Crystal & Symmetry & Case & expt. & Functional & Remark & Result \\
\hline
CaCs$_2$F$_4$(0 0 1) surface & I4/mmm, no. 139 & film 7.4 angstroms in thickness & - & HSEsol & - & calculated direct band gap 6.879 eV \\
Co$_2$FeHf$_6$N$_6$ & Fmmm, no. 69 & - & - & GGA-PBEsol & - & formation energy -1.60 eV/atom \\
PdAu3Cu3Sn5 & Cm & neutral Au-on-Sn antisite (site 2 of 5), 36-atom cell & - & HSE & - & average DOS within approximately ±0.4 eV of the Fermi level 0.335 states/eV per atom \\
CoCr$_2$SSe$_3$ & P1, no. 1 & neutral vacancy on the selenium sublattice (site 3 of 3), pure-element reservoirs, 28-atom supercell & - & GGA-PBEsol & doubtful & E$_f$ 2.45 eV \\
Ag$_3$HfNaS$_4$ & P$\bar{4}$3m, no. 215 & neutral vacancy on the hafnium sublattice, 36-site supercell & - & LDA & doubtful & cell spin magnetic moment 0.259 μ_B; maximum local spin moment 0.020 μ_B \\
Al$_3$CuY$_2$(11$\bar{2}$0) surface & P3m1, no. 156 & film 4.4 angstroms in thickness & - & HSE & - & vacuum work function 3.51 eV \\
Ba$_2$PdSn$_3$ & Fmmm, no. 69 & neutral vacancy on the barium sublattice (next to 4 Pd and 8 Sn), pure-element reservoirs, 24-atom supercell & - & SCAN & doubtful: it includes the strain energy of another functional's geometry & E$_f$ 3.63 eV \\
F$_6$LiSb & R$\bar{3}$, no. 148 & - & - & HSE & doubtful: it includes the strain energy of another functional's geometry & formation energy -2.62 eV/atom \\
As$_8$Ga$_3$In$_5$ & Pm, no. 6 & neutral vacancy on the arsenic sublattice (site 5 of 8), pure-element reservoirs, 32-atom supercell & - & TM & doubtful: it includes the strain energy of another functional's geometry & E$_f$ 2.50 eV \\
AuCoCu$_4$Sn$_6$ & P$\bar{3}$m1, no. 164 & - & - & GGA-PBEsol & without LO-TO splitting & highest-frequency Γ mode without LO–TO splitting 249 1/cm \\
BaSrCa2Pt & P4/mmm & - & - & GGA-PBEsol & - & average DOS within approximately ±0.4 eV of the Fermi level 0.820 states/eV per atom \\
KO$_3$Ta & Pm$\bar{3}$m, no. 221 & tin-for-tantalum substitution, substituted fraction x = 1/8 & undoped KO3Ta (cubic perovskite, Pm-3m): band gap = 3.65 eV (77 K, second of two analyses of same data, Faraday effect) & r²SCAN & - & calculated maximum gap around the Fermi energy 2.645 eV; calculated energy of the lowest unoccupied state relative to the highest occupied state 0.000 eV \\
As$_3$Ga$_2$In$_2$P & Cmm2, no. 35 & cadmium-for-indium substitution, substituted fraction x = 1/8 & - & r²SCAN & - & calculated maximum gap around the Fermi energy 0.478 eV; calculated energy of the lowest unoccupied state relative to the highest occupied state 0.000 eV \\
BaFMnP(1 0 0) surface & P4/nmm, no. 129 & film 5.9 angstroms in thickness & - & r2SCAN+rVV10 & - & vacuum work function 2.44 eV \\
tetragonal IrV & - & niobium-for-iridium substitution, substituted fraction x = 1/16 & - & LDA & doubtful: it includes the strain energy of another functional's geometry & substitution energy E$_{sub}$ 1.11 eV \\
isoferroplatinum (FePt$_3$) & - & zirconium-for-iron substitution, substituted fraction x = 1/8 & - & GGA-PBEsol & not the ground state & substitution energy E$_{sub}$ -3.31 eV \\
BaBiHgNa & F$\bar{4}$3m, no. 216 & - & - & r²SCAN & - & a 8.145 Å \\
Cu$_5$NiPt$_2$(11$\bar{2}$0) surface & R3m, no. 160 & film 6.6 angstroms in thickness & - & optB88-vdW & - & vacuum work function 4.75 eV \\
Ca$_5$Mg & P$\bar{6}$m2, no. 187 & - & - & GGA-PBEsol & - & average DOS within approximately ±0.4 eV of the Fermi level 1.232 states/eV per atom \\
Al$_2$MnTi & P4/mmm, no. 123 & neutral vacancy on the titanium sublattice, 32-site supercell & - & HSE & doubtful & cell spin magnetic moment 34.15 μ_B \\
AsGaRa(11$\bar{2}$0) surface & P3m1, no. 156 & film 10.9 angstroms in thickness & - & HISS & doubtful: it includes the strain energy of another functional's geometry & E$_{surf}$ 0.38 J m⁻² \\
H$_4$PdRb$_2$ & I4/mmm, no. 139 & barium-for-rubidium substitution, substituted fraction x = 1/8 & - & r²SCAN & - & a 5.991 Å; lattice parameter c 8.141 Å; average of the 8 shortest interatomic distances from the doping site 2.822 Å; atomic volume change ΔΩ/Ω$_0$ -1.925 % \\
Ir$_2$Pt & P$\bar{3}$m1, no. 164 & silver-for-platinum substitution, substituted fraction x = 1/9 & - & r²SCAN & - & a 2.745 Å; lattice parameter c 6.714 Å; average of the 12 shortest interatomic distances from the doping site 2.766 Å; atomic volume change ΔΩ/Ω$_0$ 0.273 % \\
C$_6$FeN$_6$Sn$_2$ & P$\bar{3}$, no. 147 & - & - & TM & - & harmonic mean of the directional hole effective masses 2.917 m_e \\
BaO$_6$Ru$_2$ & Pbam, no. 55 & - & - & optB86b-vdW & doubtful: it includes the strain energy of another functional's geometry & formation energy -1.62 eV/atom \\
Al$_5$Mo & C2/c, no. 15 & gold-for-aluminum substitution (next to 10 Al and 2 Mo), substituted fraction x = 1/30 & - & r2SCAN+D3(BJ)-ATM & - & substitution energy E$_{sub}$ -0.29 eV \\
Cd$_4$Mg$_2$SSe$_5$ & Pm, no. 6 & antimony-for-selenium substitution (site 1 of 5), substituted fraction x = 1/10 & - & r²SCAN & - & a 7.435 Å; b 4.278 Å; lattice parameter c 10.53 Å; average of the 4 shortest interatomic distances from the doping site 2.774 Å; atomic volume change ΔΩ/Ω$_0$ 2.021 % \\
GaMg$_3$ & R$\bar{3}$m, no. 166 & - & - & LDA & - & average DOS within approximately ±0.4 eV of the Fermi level 0.349 states/eV per atom \\
LaAu2Ag2 & I4/mmm & (100) surface, 6.0 Å film & - & HSE & - & vacuum work function 3.48 eV \\
C$_2$CuNa(1 1 0) surface & P4/mmm, no. 123 & film 10.5 angstroms in thickness & - & r²SCAN & - & ionization potential (IP) 5.24 eV \\
Ba$_2$LaO$_6$Ru & R$\bar{3}$, no. 148 & lutetium-for-barium substitution, substituted fraction x = 1/6 & - & WC & not the ground state & cell spin magnetic moment 8 μ_B; maximum local spin moment 1.752 μ_B \\
ZnSiO3 & R3m & (11-20) surface, 9.4 Å film & - & HSE & - & electron affinity 3.40 eV \\